At the HSE06 ΔSCF on r2SCAN+rVV10 geometries level, an F atom (bonded to Ta; F-Ta 1.85 Å) of intact adsorbed TaF5 on Si(100)-2×1 surface saturated with H–Si–Si–OH dimers, all oriented the same way within a row (areal coverage of 0.85 per square nanometer) (remark: not checked against measurements; the surface is metastable, as it has a lower form; less sure, as electrons probably drifted into a level that the hole pulls down) shows a F 1s core-level shift vs. the mean of the 5 F atoms bonded to Ta in gas-phase TaF5 of -2.25 eV.
At the level of a mean-field microkinetic model on optB88-vdW//rev-vdW-DF2 (worse than guessing on published processes), thermal ALD of Mo on Mo(110) from MoI4, then CH3OH (doses: 10 Pa for 2 s then 100 Pa for 10 s, with 5 s purges) (remark: this model missed its lab check; saturation is unsure, as dense layers rebuild the surface; unlimited, CVD-like growth from an endless supply of gas, with solid C favoured; not yet steady) shows a net Mo growth per cycle at 400 °C of 35 atoms/nm².
At the HISS level, sulfur incorporated on the oxygen sublattice in rutile SnO2 (total magnetic moment 1 μB for q = +5 and 0 μB for q = +4) (remark: one charge is never the lowest (negative U); the same atoms are lower as another defect; it has rearranged away from the named sites; an unsure charge correction; such values missed their lab check) shows a free-to-bound emission linewidth at 0 K (electron capture in charge state +5) of 0.45 eV.
According to r2SCAN ΔSCF on r2SCAN+rVV10 geometries, an N atom (bonded to 2 C and Sn, and to Hf of the surface; one of 2 alike) of intact adsorbed Sn(NMe2)4 on fluorinated monoclinic HfO2(-111), with 18.3 F per nm² (coverage 0.76 per nm²) (remark: not checked against measurements; the surface is metastable, as it has a lower form; a bond of the surface opens) has a N 1s core-electron binding energy shift (ΔCEBE) relative to N attached to 2 C and one Sn in gaseous Sn(N(CH3)2)4 of 2.66 eV, an initial-state contribution to the N 1s core-level shift relative to N bonded to 2 C and Sn in gas-phase Sn(NMe2)4 of 3.86 eV and a ΔEFS, final-state part of the N 1s CLS referenced to N bound to 2 C and Sn in gaseous Sn(N(CH3)2)4 of -1.20 eV.